compound, space group, case, theory, remark, result
TiRhIr2Al8, P4/mmm, -, HSE12s, -, D(E) averaged from about 0.4 eV below to about 0.4 eV above E_F 0.338 states/eV per atom
ScGaAlN3, P-3m1, -, r2SCAN, without LO-TO splitting, maximum zone-center phonon frequency (no LO-TO splitting) 768 cm^-1
VFeSb, P63/mmc, "+3% uniaxial strain along [1-100], other dimensions held", PBEsol+DMFT, -, largest persistent d-electron local moment in the paramagnet 0.715 μB; largest unscreened (instantaneous) d-shell local moment 2.050 μB; m*/m_band 1.760
AgCuBi, C2/m, -, HSE06, -, calculated band gap E_g 0.00 eV
WHf2S5Te, P3m1, -, rVV10, -, bulk modulus B_0 44 GPa
Ag2SiS3, Cmc2_1, -, MACE-MPA-0 (machine-learned potential), -, atomic volume 22.1 A^3/atom
ScPO4, P2_1/c, -, WC, -, CBM effective mass 1.39 m₀
Al2HfZn3, P4/mmm, -, optB86b-vdW, doubtful: it includes the strain energy of another functional's geometry, ΔE_f -0.06 eV atom⁻¹
In2Al4N3As3, P3m1, -, r2SCAN, -, volumetric mass density 4.706 g cm⁻³; nearest-neighbor distance averaged over all atoms 2.137 Å; unit cell dimension a 3.668 Å; cell length c 18.31 Å; mean radius of the first coordination shell around the indium site 2.198 Å
MgSc4C2S, P-6m2, -, PBEsol, -, room-temperature resistivity 37.1 μΩ·cm
Sc3AuGa2AlGe2, Amm2, -, PET-OMAD-S (machine-learned potential), without LO-TO splitting, maximum zone-center phonon frequency (no LO-TO splitting) 318 cm^-1
ordered Sc0.875Ga0.125N, Cmmm, -, PET-OMat-S (machine-learned potential), -, G_VRH 134.2 GPa; modulus of elasticity (Hill average) 327.1 GPa; Hill-averaged Poisson ratio 0.218; longitudinal acoustic velocity (polycrystalline average) 9.063 km s⁻¹; polycrystalline transverse sound velocity 5.439 km s⁻¹; Θ_D (elastic) 797.0 K
V3CrB8, P6/mmm, -, r2SCAN, -, net spin moment 0.07 μ_B/atom
W8NbMo, P-1, -, r2SCAN, -, atomic volume 16.1 A^3/atom
Ta4NbW, C2/m, -, optB86b-vdW, -, D(E) averaged from about 0.2 eV below to about 0.2 eV above E_F 1.160 states/eV per atom
ScZn2, P-62m, -, BEEF-vdW, -, ΔE_f -0.33 eV atom⁻¹
Lu3ZrO, Pm-3m, -, rSCAN, -, atomic volume 21.0 A^3/atom
Be2Hg2ZnS5, I-4m2, uniaxial [110] strain of -1.2%, r2SCAN, -, average Poisson strain 0.425 %
LiFeF6, R-3, sheared by +1.8% between the [0001] and [11-20] axes, PBEsol0, -, lowest ω_opt(Γ) (< 0 if imaginary) 82.52 cm^-1
orthorhombic PtGe, -, "ε_biax = +1.5% in the (100) plane, all other strains zero", PBEsol, -, D(E) averaged from about 0.2 eV below to about 0.2 eV above E_F 0.271 states/eV per atom; energy relative to the unstrained structure 7.794 meV per atom; mean biaxial stress (tension positive) 4.897 GPa
Eu3InO, Pm-3m, -, SevenNet-0 (machine-learned potential), -, atomic volume 25.8 A^3/atom
SrMn2Sb2, P-3m1, (0001) plane strained biaxially by -2%, PBEsol, not the ground state, strain perpendicular to the (0001) plane 1.590 %
PdNi2AgSn2, Cmmm, (100) plane strained biaxially by +1.6%, r2SCAN, -, unit cell dimension a 5.383 Å; lattice parameter b 9.439 Å; cell length c 4.269 Å; volumetric mass density 8.714 g cm⁻³; nearest-neighbor distance averaged over all atoms 2.642 Å; shortest center-to-vertex distance in the Pd coordination polyhedron 2.691 Å
NbZrW, Imma, -, HSE06, -, D(E) averaged from about 0.2 eV below to about 0.2 eV above E_F 0.604 states/eV per atom; G_VRH 59.69 GPa; modulus of elasticity (Hill average) 160.7 GPa; Hill-averaged Poisson ratio 0.346; longitudinal acoustic velocity (polycrystalline average) 4.880 km s⁻¹; polycrystalline transverse sound velocity 2.367 km s⁻¹
Cr2Ru3Ir3, Fmmm, -, r2SCAN, doubtful, atomic volume 13.7 A^3/atom
C40 TaGe2, -, external pressure of 10 GPa, TM, doubtful: the cell isn't fully relaxed, D(E) averaged from about 0.2 eV below to about 0.2 eV above E_F 0.367 states/eV per atom
V6Mo3MnCr2, Cmmm, +1.2% uniaxial strain along [010], r2SCAN, -, atomic volume 13.2 A^3/atom
Ga4NAs2Sb, I-4, -, r2SCAN, -, ΔE_f -0.25 eV atom⁻¹
Mg2Zn4Sb3As, Cm, -, PBEsol, -, ΔE_f -0.15 eV atom⁻¹
Sc3Ru2Al, P4/mmm, -, HSE06, -, calculated band gap E_g 0.00 eV
vacancy-ordered double perovskite Cs2HfBr6, Fm-3m, -, evGW0@r²SCAN, -, calculated band gap E_g 6.10 eV
Rb2PdF2Cl2, Pmm2, -, PET-MAD-S 1.6 (machine-learned potential), -, bulk modulus B_0 20 GPa